{"compound": "reduced-density amorphous InGaZnO4 (ρ = 4.75 g cm⁻³)", "system": "Zn atom (bonded to 4 O at 1.90 to 2.12 Å), quenched, defect-free, sample ID 8", "method": "r²SCAN with semicore states", "remark": "such values missed their lab check; a learned potential made the glass", "quadrupole coupling C_Q of ⁶⁷Zn [MHz]": 18.6}